At the binary-encounter-Bethe (BEB) theory on G0W0 levels//ωB97X-D3(BJ) level, gaseous (SiMe2O)3 (name: hexamethylcyclotrisiloxane) (remark: not checked against measurements) shows an electron energy E_max at peak ionization cross section of 75 eV.